formula & symmetry & case & theory & remark & result \\
\hline
iridium oxide & P4$_2$/mnm & He hopping between interstitial positions & r²SCAN+rVV10 on rescaled r²SCAN geometries & not checked against measurements & E$_m$ along [001] (no ZPE) 0.08 eV; activation energy for migration parallel to [001] including r2SCAN zero-point energy 0.07 eV \\
Ru$_2$Al$_3$ & I4/mmm & C hopping between interstitial positions & r2SCAN meta-GGA & not checked against measurements & E$_m$ along [001] (no ZPE) 1.94 eV; E$_m$ along [001] (with ZPE) 1.92 eV \\
pentatitanium trisilicide & P6$_3$/mcm & C hopping between interstitial positions & r²SCAN+rVV10 on rescaled r²SCAN geometries & not checked against measurements; a lower path may have been missed & E$_m$ along [001] (no ZPE) 3.57 eV; activation energy for migration parallel to [001] including r2SCAN zero-point energy 3.54 eV \\
ruthenium dioxide & P4$_2$/mnm & He hopping between interstitial positions & PBEsol on rescaled r²SCAN geometries & not checked against measurements; run without spin, though r2SCAN would give the crystal moments & E$_m$ along [001] (no ZPE) 0.07 eV; activation energy for migration parallel to [001] including r2SCAN zero-point energy 0.06 eV \\
Os & P63/mmc & N migration by the interstitial mechanism & r²SCAN+rVV10 on rescaled r²SCAN geometries & the same calculation in r2SCAN missed its lab check on diffusivities; reaching this path from the most stable site may cost more & E$_m$ along [001] (no ZPE) 1.18 eV; activation energy for migration parallel to [001] including r2SCAN zero-point energy 1.15 eV \\